DFT (r2SCAN) gives Mo3WPt6Au6 (space group I4mm) (remark: doubtful: it includes the strain energy of another functional's geometry) a formation energy referenced to the P4mm phases of Mo$_{2}$Pt$_{3}$Au$_{3}$ and W$_{2}$Pt$_{3}$Au$_{3}$ of -80.13 meV/atom.